Calculated properties

formula & space group & case & functional & atomic volume [Å3/atom] \\
\hline
NbVN2 & P3m1, no. 156 & - & DFT-PBE & 9.8 \\
ScInAlGaO6 & R3, no. 146 & -0.75% biaxial strain in the (0001) plane & DFT-PBEsol & 10.5 \\
Pt2NiPdGe2Si2 & Pm, no. 6 & - & DFT-PBEsol & 14.8 \\
SnC7 & P-43m, no. 215 & - & PET-OMAD-S+D3(BJ) (machine-learned potential) & 7.9 \\